r²SCAN+D3(BJ) run on TaS2 [R-3m, no. 166], (0001)-plane biaxial strain: -1.6% finished: lowest optical phonon at the zone centre (negative if imaginary) = 232.0 cm⁻¹
PBEsol run on Sr4HfGe3O12 [P-1, no. 2] finished: elastic Debye temperature = 510.1 K
HSE06 run on Lu2BiTe [R-3m, no. 166] finished: calculated band gap = 0.0 eV
PBEsol run on TiPtNi2 [Cmcm] (remark: without LO-TO splitting) finished: highest zone-center phonon frequency = 268 cm⁻¹
PBEsol run on GaAl6As5Sb2 [R3m] (remark: without LO-TO splitting) finished: highest zone-center phonon frequency = 377 cm⁻¹
SOGGA11 run on MgBeSn2As4 [I-4] finished: lowest optical phonon at the zone centre (negative if imaginary) = 45.19 cm⁻¹
PET-MAD-S 1.6 (machine-learned potential) run on BaWF6 [Fm-3m, no. 225] finished: formation energy = -3.1 eV per atom
HSE06 run on Mg3ZnSi2O8 [Cm] finished: calculated band gap = 5.7 eV
PBEsol run on K2InBiBr6 [R3, no. 146] finished: mean electron effective mass = 0.45 electron masses
HSE06 run on YRhSi [P4/nmm, no. 129] finished: bulk modulus = 106 GPa
PET-OMat-S (machine-learned potential) run on AgHgInSe3 [Cm, no. 8] (remark: without LO-TO splitting) finished: highest zone-center phonon frequency = 200 cm⁻¹
r²SCAN run on ordered SnS0.5Se0.25Te0.25 [Cm, no. 8] finished: hole mass (harmonic mean over directions) = 0.114 m_e, shear modulus (Hill average) = 15.17 GPa, Young's modulus (Hill average) = 38.41 GPa, Poisson's ratio (Hill average) = 0.266, longitudinal speed of sound in a polycrystal = 2.948 km/s